| formula | symmetry | method | lowest optical phonon at the zone centre (negative if imaginary) [cm⁻¹] |
|---|---|---|---|
| YNaPo2 | R-3m, No. 166 | DFT (PBEsol) | 68.29 |
| CoCs2SeSF | Cm, No. 8 | PET-OMat-S+D3(BJ) (machine-learned potential) | 47.10 |